Within r2SCAN meta-GGA, Mn at the Σ9 symmetric tilt boundary with GB plane (114) and tilt axis [1-10] in bcc Mo (substituting for Mo 1.3 Å from the boundary plane, one solute atom per 0.84 nm²) (remark: this method missed its lab check) is found to have an impurity segregation energy with respect to the substitutional position in bulk Mo (negative = attractive) of -0.12 eV.